With PBE, we obtain for a neutral Al-on-Ga antisite in GaAlAs2 (space group Pmc21) (32-atom cell) a theoretical widest gap near the Fermi level of 0.929 eV and a theoretical gap between filled and empty levels of 0.929 eV.
In experiments on InN (P63mc), the electron affinity is 5.8 eV (approximate). With r²SCAN0, we obtain for a (11-20) slab of wurtzite indium nitride (space group #186) (10.7 Å thin film) an electron affinity of 4.47 eV.
Calculations on a (110) slab of thortveitite-type indium germanate (space group #12) (15.9 Å thin film) with PBE yield an electron affinity of 5.88 eV.
With PBE0@PBE, we obtain for cubic HfOS (hafnium oxysulfide) (space group #198) a theoretical smallest direct gap of 5.572 eV.
Measurements on bulk TiO2 (rutile, P42/mnm) find a band gap of 3.0 eV (direct). Calculations on a (100) slab of rutile titanium dioxide (space group #136) (13.8 Å thin film) with HSEsol yield a theoretical band gap of 3.70 eV.
Calculations on a (111) slab of diamond (carbon) (H-terminated 14.4 Å slab) with HSE06@PBE yield an ionization potential of 4.04 eV.
With LDA, we obtain for the (11-20) surface of Ca2N (space group R-3m) (3.6 Å film) (remark: doubtful: it includes the strain energy of another functional's geometry) a surface energy of 0.72 J/m².
With LDA, we obtain for a neutral Ti vacancy defect (site 3 of 3) in orthorhombic Ti3MoAl8 (space group #38) (pure-element reservoirs, 36-atom supercell) (remark: doubtful: it includes the strain energy of another functional's geometry) a formation energy of 1.79 eV.
Calculations on monoclinic AlInGa8Sb10 (space group #6) with PET-OMat-S (machine-learned potential) yield a bulk modulus of 43 GPa.
With PBEsol, we obtain for Sn incorporated on the Sb sublattice in trigonal In3As2Sb (space group #156) (1 of 4 replaced) (remark: doubtful: the moment doesn't fit the electron count, so bands are partly filled on this k-mesh) a theoretical gap between filled and empty levels of 0.000 eV.
Calculations on rhombohedral GaAlN2 (space group #160) with WC yield a theoretical band gap of 2.75 eV.
Calculations on a (010) slab of orthorhombic TiVO4 (space group #65) (9.9 Å thin film) with PBE yield a mean distance to the nearest neighbour of 1.897 Å, a distance between the film's outermost nuclei of 8.976 Å and a shortest distance between two atoms of 1.802 Å.
Calculations on Cl incorporated on the O sublattice (site 2 of 6) in trigonal CuZnO2 (space group #156) (1 of 18 replaced) with SevenNet-l3i5 (machine-learned potential) yield a substitution energy of 0.61 eV.
With r²SCAN, we obtain for a (11-20) slab of rhombohedral LiGaAsI (space group #160) (12.4 Å thin film) an ionization potential of 5.24 eV.
With PBEsol, we obtain for tetragonal BaCoNiAs2 (space group #119) a density of states within about 0.2 eV of the Fermi level of 0.946 states/eV per atom, a spin polarisation near the Fermi level of -16.29 % and a largest spin moment on one atom of 0.659 μB.
With PBE+D3(BJ), we obtain for a 2D slab of monoclinic BiSbSe2Te (space group #12) (2L) a cleavage energy of 0.42 J/m².